Simulation summary

Calculations on chalcopyrite CdP2Si (under biaxial strain of +1.5% in the (001) plane, other dimensions fixed) with PBEsol yield a calculated min. direct gap of 1.235 eV. Experiment gives unstrained CdP2Si (chalcopyrite, I-42d) a smallest direct gap of 2.65 eV (293 K, thermoreflectance).

With DD-r2SCANH, we obtain for tetragonal CsGeN (No. 129) a calculated min. direct gap of 4.954 eV.